DFT results

orthorhombic Sc$_2$TiO$_5$ (space group Cmc2$_1$) was studied in r2SCAN meta-GGA, where its r2SCAN-calculated ε$_{inf}$ equals 4.39.
Within r2SCAN meta-GGA, monoclinic Be$_5$Al$_6$O$_{14}$ (space group P2$_1$) is found to have a r2SCAN-calculated ε$_{inf}$ of 3.00.
C-type scandium oxide was studied in r2SCAN meta-GGA, where its r2SCAN-calculated ε$_{inf}$ equals 4.26. As measured, Sc2O3 (Ia-3) has an electronic permittivity of 3.96 (square of refractive index).
TiMgAs2O8 (space group No. 35) was studied in r2SCAN meta-GGA, where its r2SCAN-calculated ε$_{inf}$ equals 4.74.
Within r2SCAN meta-GGA, monoclinic Hf(TeO$_3$)$_2$ (space group P2$_1$/c) is found to have a r2SCAN-calculated ε$_{inf}$ of 3.55.
monoclinic KTlGa$_2$Te$_3$ (space group C2/m) was studied in r2SCAN meta-GGA, where its r2SCAN-calculated ε$_{inf}$ equals 8.50.
trigonal Rb$_3$MgTiBr$_9$ (space group P3m1) was studied in r2SCAN meta-GGA, where its r2SCAN-calculated ε$_{inf}$ equals 3.59.
Within r2SCAN meta-GGA, Al2WO6 (space group P42/mnm) is found to have a r2SCAN-calculated ε$_{inf}$ of 4.49.
tetragonal RhNbO$_4$ (space group I4$_1$md) was studied in r2SCAN meta-GGA, where its r2SCAN-calculated ε$_{inf}$ equals 8.63.
monoclinic In$_3$AlGeSiAs$_4$ (space group Cm) was studied in r2SCAN meta-GGA, where its r2SCAN-calculated ε$_{inf}$ equals 11.92.
Within r2SCAN meta-GGA, monoclinic Zn$_4$PdO$_5$ (space group P2/m) is found to have a r2SCAN-calculated ε$_{inf}$ of 5.66.
Within r2SCAN meta-GGA, rhombohedral ordered In$_{0.75}$Ga$_{0.25}$S (space group R3m) is found to have a r2SCAN-calculated ε$_{inf}$ of 6.22.